First-principles data

Formula  Case  Method  Remark  Result
bond cleavage in Ti(CH<sub>3</sub>)Cl<sub>3</sub>* giving Ti(CH<sub>3</sub>)Cl<sub>2</sub>* + Cl* on Si-terminated C54-TiSi<sub>2</sub>(111) after preadsorption of 17.6 H atoms nm⁻²  surface cell area 1.36 nm²  rev-vdW-DF2  this method missed its lab check on clean surfaces' barriers; the surface itself rearranges; the layer rearranges into a higher form than its reference, and a lower one may exist; it may split as it lands; the layer has a lower arrangement that the search missed; the barrier may be far too high, as the path may not begin at the reactant's lowest pose; the saddle has no imaginary mode on a rigid slab; the search may have missed a lower arrangement of the layer; may include a further rebuilding of the surface  barrier height from the adsorbed reactant to the transition state 1.08 eV
HCOOH* → HCO* + OH* on N(CH<sub>3</sub>)<sub>2</sub>-precovered Mo(110) (2.7 N(CH<sub>3</sub>)<sub>2</sub>/nm²)  surface cell area 1.12 nm²  r²SCAN+rVV10//rev-vdW-DF2  the same calculation in rev-vdW-DF2 missed its lab check on clean surfaces' barriers  barrier height from the adsorbed reactant to the transition state 0.18 eV; reverse activation barrier from the separately adsorbed products 1.87 eV; difference in gas-referenced transition-state energy between the covered and clean surfaces (covered − clean) 0.01 eV
*Al(CH<sub>3</sub>)<sub>2</sub>Cl → *Al(CH<sub>3</sub>)Cl + *CH<sub>3</sub> on the Al-terminated (100) facet of NiAl  -  RPBE//rev-vdW-DF2  it probably has a faster way to split  barrier height from the adsorbed reactant to the transition state 0.00 eV; transition-state level on the energy profile, with the gas-phase reactant as zero -1.08 eV
decomposition of adsorbed CH<sub>3</sub>I to adsorbed CH<sub>3</sub> and adsorbed I on silicon-terminated HfSi(210) (indexed with b < c < a)  -  rev-vdW-DF2  this method missed its lab check  barrier height from the adsorbed reactant to the transition state 0.60 eV; transition-state level on the energy profile, with the gas-phase reactant as zero -0.39 eV
surface reaction Rh(CH<sub>2</sub>CHCH<sub>2</sub>)(CO)<sub>2</sub>* → Rh(CH<sub>2</sub>CHCH)(CO)<sub>2</sub>* + H* over MnP-structured RhSi(011), Si-terminated, axes b < a < c, with a preadsorbed I density of 7.6 per nm²  surface cell area 1.58 nm²  optB88-vdW//rev-vdW-DF2  the same calculation in rev-vdW-DF2 missed its lab check on clean surfaces' barriers; an adsorbed state may be short-lived; the layer rearranges into a higher form than its reference, and a lower one may exist; only an estimate, as no saddle converged  barrier height from the adsorbed reactant to the transition state 3.14 eV
*SiCl<sub>2</sub>SiCl<sub>3</sub> decomposition to *SiCl<sub>3</sub> + *SiCl<sub>2</sub> over the Ni/Si-terminated (010) facet of NiSi (lattice constants b < a < c)  -  r²SCAN+rVV10//rev-vdW-DF2  the same calculation in rev-vdW-DF2 missed its lab check; the saddle has no imaginary mode on a rigid slab  barrier height from the adsorbed reactant to the transition state 0.41 eV
H loss from Si<sub>2</sub>H<sub>6</sub>* to give SiH<sub>3</sub>SiH<sub>2</sub>* and H* on the Si-terminated (110) facet of Mo<sub>3</sub>Si already carrying 17.7 F adatoms per nm²  surface cell area 1.35 nm²  optB88-vdW//rev-vdW-DF2  the same calculation in rev-vdW-DF2 missed its lab check on clean surfaces' barriers; the surface itself rearranges; it may split as it lands; the layer rearranges into a higher form than its reference, and a lower one may exist  barrier height from the adsorbed reactant to the transition state 2.51 eV
dissociation of adsorbed CH<sub>3</sub>N(CH<sub>3</sub>)NH into adsorbed CH<sub>3</sub>N(CH<sub>2</sub>)NH and H on Pt(111)  -  optB88-vdW//rev-vdW-DF2  the same calculation in rev-vdW-DF2 missed its lab check; the barrier may be too low, as DFT didn't follow the whole path  barrier height from the adsorbed reactant to the transition state 0.89 eV
reaction Rh(acac)(cod)* → Rh(acac)* + cod* on Rh(211)  acac: acetylacetonate, cod: 1,5-cyclooctadiene  rev-vdW-DF2  this method missed its lab check; the barrier may be too low, as DFT didn't follow the whole path; the barrier may be far too high, as the path may not begin at the reactant's lowest pose; DFT didn't follow the whole path  barrier height from the adsorbed reactant to the transition state 0.58 eV; transition-state level on the energy profile, with the gas-phase reactant as zero -2.93 eV
reaction Ti(N(CH3)2)2Cl2* → Ti(N(CH3)2)2Cl* + Cl* on Al-terminated Al3Ti(110) precovered with 5.0 C2H5 per nm²  surface cell area 1.4 nm²  rev-vdW-DF2  this method missed its lab check on clean surfaces' barriers; only an estimate, as no saddle converged  barrier height from the adsorbed reactant to the transition state 0.94 eV; transition-state level on the energy profile, with the gas-phase reactant as zero 0.42 eV
the reaction Al(C2H5)2(Cp)* → Al(C2H5)(Cp)* + C2H5* on Al/Cu-terminated η2-CuAl(001) (axes b < c < a)  -  RPBE//rev-vdW-DF2  an adsorbate's ring lies on the surface, and has nearly left its metal; the reactant is unbound in this method, so this means little; the top lies below the separated reactants or products  barrier height from the adsorbed reactant to the transition state -0.06 eV
reaction Co(iPr-amd)2* → Co(iPr-amd)* + iPr-amd* on Si-terminated CoSi2(111) precovered with 0.7 iPr-amd per nm²  1.49 nm² cell, iPr-amd: N,N'-diisopropylacetamidinate  r²SCAN+rVV10//rev-vdW-DF2  the same calculation in rev-vdW-DF2 missed its lab check on clean surfaces' barriers; a lower path may have been missed; only an estimate, as no saddle converged; may be bound too weakly, as this method favours another spin  barrier height from the adsorbed reactant to the transition state 1.70 eV; transition-state level on the energy profile, with the gas-phase reactant as zero 0.11 eV
CH<sub>3</sub>O* → CH<sub>3</sub>* + O* step on a θ-CuAl<sub>2</sub>(101) slab with mixed Al/Cu termination  -  rev-vdW-DF2  this method missed its lab check  barrier height from the adsorbed reactant to the transition state 1.44 eV
reaction Zr(cyclo[C(CH2)CHCHCHCH])(CH3O)(MeCp)(CH3)* → Zr(CH3O)(MeCp)(CH3)* + cyclo[C(CH2)CHCHCHCH]* on Al-terminated D023-ZrAl3(110)  -  RPBE//rev-vdW-DF2  the saddle is mainly another motion than the bond's breaking  barrier height from the adsorbed reactant to the transition state 1.62 eV
the reaction Hf(NH3)Cp2* → Hf(NH3)(Cp)* + (Cp)* on Hf/N-terminated HfN(100)  -  rev-vdW-DF2  this method missed its lab check; the barrier may be far too high, as the path may not begin at the reactant's lowest pose  barrier height from the adsorbed reactant to the transition state 0.59 eV
reaction Si2Cl6* → SiCl2SiCl3* + Cl* on Si-terminated PtSi(011) (axes b < a < c) precovered with 5.7 Cl per nm²  surface cell area 1.58 nm²  RPBE//rev-vdW-DF2  the surface itself rearranges; DFT didn't follow the whole path; the reactant is unbound in this method, so this means little  barrier height from the adsorbed reactant to the transition state 3.48 eV